DFT results

At the PBEsol on HSE06 geometries level, the H interstitial in baddeleyite (ZrO2) (charge 0, spin 1/2, about C1 symmetry, nucleus: Zr with 7 O at 2.05 to 2.29 Å, 3.32 Å from the atom with the most spin) (remark: hardly checked against measurements for such a metal; this charge is never the stable one; the orbital term is left out, and may be large; the isotropic part lacks core polarization) shows a b(⁹¹Zr) (axial hf coupling, A∥ = a + 2b) of -1.96 MHz.

According to r2SCAN on HSE06 geometries, substitutional La on the Zr site in HfZrO4 (Pc) (polar orthorhombic phase, Hf and Zr in alternate (001) planes, charge +2, spin 3/2, about C1 symmetry, nucleus: Zr with 7 O at 2.01 to 2.26 Å, 2.2 Å from the atom with the most spin) (remark: a lower, rearranged state exists; the ground state is unsure; the defect's images may have set the spin's place; the isotropic part lacks core polarization; in a test radical the isotropic part was over 25% off the all-electron value) has a b(⁹¹Zr) (axial hf coupling, A∥ = a + 2b) of 0.24 MHz.